Simulation summary

ordered Rh$_5$Sn$_{0.5}$Ge$_{2.5}$ (Pm, no. 6), -3% isotropic strain within the (001) plane; r2SCAN; DOS near E$_F$ (about ±0.4 eV) 0.509 states/eV per atom; ΔE vs. the undeformed cell 21.24 meV atom⁻¹; mean in-plane stress σ$_∥$ (positive = tensile) -7.767 GPa